{"formula": "CoRu2", "sg": "#187", "case": "(11-20) surface, 7.9 Å thick", "xc": "BLYP", "net magnetization [μ_B/atom]": 0.61}
{"formula": "SnFe8", "sg": "#139", "case": "(100) surface, 11.3 Å thick", "xc": "r2SCAN meta-GGA", "net magnetization [μ_B/atom]": 2.47}
{"formula": "Pt2Pd2Ni5", "sg": "C2/m", "xc": "DFT-LDA", "net magnetization [μ_B/atom]": 0.52}
{"formula": "PtNi2F8", "case": "(001)-oriented film, ~8 Å thick, indexed on the ordered crystal's axes", "xc": "HSE06 hybrid DFT", "remark": "not the ground state", "net magnetization [μ_B/atom]": 0.36}
{"formula": "Tl2Co3O8", "sg": "#12", "xc": "r2SCAN meta-GGA", "net magnetization [μ_B/atom]": 0.08}
{"formula": "CsCuCoS2", "sg": "I-4m2", "case": "(100) surface, 7.7 Å film", "xc": "r2SCAN meta-GGA", "remark": "doubtful", "net magnetization [μ_B/atom]": 0.45}
{"formula": "Zn2NiPt6", "sg": "#69", "case": "(010) surface, 11.2 Å thick", "xc": "HSE06 hybrid DFT", "net magnetization [μ_B/atom]": 0.21}
{"formula": "SnVS4", "sg": "#31", "case": "two-dimensional (2D) nanosheet, 2 ML", "xc": "optB86b-vdW", "net magnetization [μ_B/atom]": 0.14}